Simulation summary

Compound; Symmetry; System; Method; Remark; Result; experimental value
Zn2PbSn; Pm; (001) biaxial strain, ε = -2%; MACE-MPA-0 (machine-learned potential); doubtful; volume 22.7 A^3/atom; -
R8 Si; -; -; DFT (PBE); -; "polycrystalline shear modulus in the Voigt-Reuss-Hill approximation 61.94 GPa; Young's modulus (Voigt–Reuss–Hill average) 147.7 GPa; elastic stiffness constant C11 176.6 GPa; elastic stiffness constant C12 39.27 GPa; elastic stiffness constant C13 39.30 GPa; elastic stiffness constant C33 136.5 GPa"; "Si (Fd-3m): shear modulus = 66.6 GPa (isotropic aggregate from single-crystal elastic data); Si (phase not stated): Young's modulus = 160 GPa (polycrystal, microscale structure)"